HSE06 predicts that Cr1 Ga1 Se3 in P2₁/m has a theoretical least direct gap of 1.53 eV.